HSE06 on r2SCAN geometries run on amorphous InGaO_x (In/Ga = 1/5), O atom (bonded to 2 In and 1 Ga; 3.55 Å from the defect) at interstitial H (charge +1; as a hydroxyl; nearest metals Ga at 2.4 Å, In at 2.6 Å, Ga at 2.7 Å, Ga at 2.9 Å and Ga at 3.0 Å) (remark: such values missed their lab check; a learned potential made the glass) finished: NQCC C_Q for ¹⁷O = 4.60 MHz